Crystal & Symmetry & Case & Theory & Result \\
\hline
MgLi₂SnTe₄ & I4̄, #82 & at a pressure of 2 GPa & WC & V/N 30.6 A^3/atom \\
SrMgAg2 & R-3m & - & HSE06 & electronic density of states near the Fermi level (within about 0.2 eV) 0.421 states/eV per atom; Fermi-surface average of v_F 8.556 10⁵ m/s; G_H 16.80 GPa; VRH-averaged elastic modulus E 43.06 GPa; C11 70.18 GPa; C12 30.80 GPa \\